Calculated properties

According to PET-MAD-S 1.6 (machine-learned potential), VWN2 (Pmm2) (at 5 GPa) has a volume of 9.3 Å³/atom.
At the HSE06 hybrid DFT level, Ce3ZrO8 (P4/mmm) (started as P-4m2) shows a calculated smallest direct gap of 3.669 eV.
At the GGA-PBEsol level, CoAl3 (P-6m2) shows a volume of 14.0 Å³/atom.
According to PET-OMat-S (machine-learned potential), Al8As7Sb (Pmm2) has a volume of 24.3 Å³/atom.